Computed values

Within r2SCAN+rVV10, CsNa2Tl3Cl6 (C2/m) is found to have a volume of 30 A^3/atom.

Within DFT-r2SCAN, Al$_{3}$CuPt$_{4}$La$_{2}$ (P$\bar{4}$m2) is found to have a volume of 19 A^3/atom.

Within DFT-r2SCAN, MgCa$_{2}$Si$_{2}$ (P4/mbm) is found to have a volume of 23 A^3/atom.

Within DFT-r2SCAN, Al$_{6}$Ga$_{5}$Zn (C2/m) is found to have a volume of 16 A^3/atom.

VRhPt (Cmcm) was studied in DFT-r2SCAN, where its volume equals 14 A^3/atom.

Within DFT-r2SCAN, Cu$_{4}$Ba$_{2}$Te$_{4}$O$_{11}$Cl$_{4}$ (P$\bar{1}$) is found to have a volume of 18 A^3/atom.

Ba2MnBr6 (P21/c) was studied in r2SCAN+U+rVV10, where its volume equals 32 A^3/atom.

UNiNaSe$_{3}$ (Cmcm) was studied in DFT-r2SCAN, where its volume equals 24 A^3/atom.

Within r2SCAN+rVV10, HgSr$_{2}$Br$_{6}$ (P2$_{1}$/c) is found to have a volume of 30 A^3/atom.

Pu$_{2}$CuBa$_{3}$O$_{9}$ (C2/m) was studied in DFT-r2SCAN, where its volume equals 15 A^3/atom.

Within r2SCAN+U+rVV10, Tl4CrBr6 (P4/mnc) is found to have a volume of 31 A^3/atom.

Al$_{2}$Ba$_{5}$Ge$_{7}$ (C2/m) was studied in DFT-r2SCAN, where its volume equals 29 A^3/atom.